crystal & case & theory & remark & result \\
\hline
clean (0001) surface of hexagonal La₂O₃ & O atom (bonded to C, and to 2 La of the surface) of intact adsorbed HCOOH, coverage = 0.83/nm2 & PBEsol ΔSCF on r2SCAN+rVV10 geometries & its lab check passed, but had no case like this; at best metastable, as a reacted form is lower; a bond of the surface opens; a little less sure, as it converged slowly & core-level O 1s binding energy (from the vacuum level of the adsorbate-free surface, calibrated to one measured line) 535.28 eV \\
hydroxylated m-HfO₂(1̄11) surface with terminal OH, bridging OH and H₂O coverages of 2.3, 2.3 and 2.3 nm⁻² & surface O atom (bonded to H and Hf, and to Zr of the adsorbate; 0.1 Å below the adsorbate-free surface's top heavy atom; one of 2 alike) beside the adsorbed product of the step O-H* + ZrCp(NMe2)3 → O-Zr(C5H5)(NMe2)2* + HNMe2, coverage = 0.76/nm2 & r2SCAN ΔSCF on r2SCAN+rVV10 geometries & its lab check passed, but had no case like this; the product may have lower forms & core-level O 1s binding energy (from the vacuum level of the adsorbate-free surface, calibrated to one measured line) 535.78 eV; core-level O 1s binding-energy shift (relative to the substrate's own line) 1.05 eV; initial-state part of the O 1s shift (relative to the substrate's own line) 0.24 eV; final-state (screening) part of the O 1s shift (relative to the substrate's own line) 0.81 eV \\
bare β-Ga2O3(010) & surface O atom (bonded to 2 Ga, and to Al of the adsorbate; level with the adsorbate-free surface's top heavy atom) beside reacted AlMe2Cl (split into CH3AlCl (on Ga and O) and CH3 (on Ga)), coverage 0.73 per nm² & HSE06 ΔSCF on r2SCAN+rVV10 geometries & its lab check passed, but had no case like this; the surface is metastable, as it has a lower form; other products may be lower & core-level O 1s binding energy (from the vacuum level of the adsorbate-free surface, calibrated to one measured line) 536.76 eV; core-level O 1s binding-energy shift (relative to the substrate's own line) 0.46 eV \\
amorphous InGaZnO₄ with a surface OH density of 6.9 nm⁻² & surface O atom (bonded to H and In, and to Al of the adsorbate; 0.7 Å above the adsorbate-free surface's top heavy atom) beside the adsorbed product of the step O-H* + O-AlMeCl* → (O)2AlCl* + CH4 (earlier: AlMe2Cl monomer binds at O-H and loses Me as CH4), coverage = 0.86/nm2 & HSE06 ΔSCF on r2SCAN+rVV10 geometries & its lab check passed, but had no case like this; one small patch, and a learned potential made the glass; the surface is metastable, as it has a lower form; the product may have lower forms & core-level O 1s binding energy (from the vacuum level of the adsorbate-free surface, calibrated to one measured line) 536.66 eV; core-level O 1s binding-energy shift (relative to the substrate's own line) 2.13 eV \\